Calculated properties

Compound, Symmetry, System, Functional, Remark, Result
RhCo5Ni, R3m, -, DFT (r2SCAN), -, density of states within about 0.2 eV of the Fermi level 0.885 states/eV per atom; spin polarisation near the Fermi level -67.70 %; largest spin moment on one atom 2.048 μB
(110) Nb2FePd surface, P4/mmm, film 7.9 angstroms in thickness, DFT (PBEsol), -, density of states within about 0.2 eV of the Fermi level 0.865 states/eV per atom
Hf2Co2Zn, -, "film with its surfaces parallel to the (010) planes, thickness ≈ 10 Å, indices referred to the ordered cell, Fe substituted for the outermost Co", DFT (PBEsol), -, density of states within about 0.2 eV of the Fermi level 0.850 states/eV per atom; spin polarisation near the Fermi level -20.23 %; largest spin moment on one atom 2.086 μB
Cr2NiB2, Immm, -, DFT-LDA, -, density of states within about 0.2 eV of the Fermi level 0.579 states/eV per atom
LaNi2Ga, R-3m, -, r2SCAN+rVV10, -, density of states within about 0.2 eV of the Fermi level 0.676 states/eV per atom; mean Fermi velocity 4.111 10⁵ m/s
(001) Au4Ag3 surface, Immm, film 10.0 angstroms in thickness, DFT (r2SCAN), -, density of states within about 0.2 eV of the Fermi level 0.265 states/eV per atom
AuSnBi, F-43m, "(110) surface, 12.1 Å film", hybrid DFT (HSE06), doubtful, density of states within about 0.2 eV of the Fermi level 0.345 states/eV per atom
(10-10) V2Mo3Cr4 surface, P-3m1, film 14.5 angstroms in thickness, DFT (r2SCAN), -, density of states within about 0.2 eV of the Fermi level 0.639 states/eV per atom